Simulation summary

Within r2SCAN ΔSCF on r2SCAN+rVV10 geometries, a surface Ru atom (bonded to 9 Ru, and to Sn of the adsorbate; level with the adsorbate-free surface's top heavy atom; one of 2 alike) beside reacted SnCl4 (split into Sn (on Ru) and 4 × Cl (on Ru)) on pristine Ru(0001) (at a coverage of 0.99/nm²) (remark: its lab check passed, but had no case like this; other products may be lower) is found to have an E_B(Ru 3d5/2) (E_F = 0, calibrated to one experimental line) of 279.46 eV, a XPS chemical shift of Ru 3d5/2 from the substrate component of -0.53 eV, an initial-state contribution to the substrate-referenced ruthenium 3d5/2 binding-energy shift of -0.48 eV and a Ru 3d5/2 final-state shift vs. the substrate line of -0.05 eV.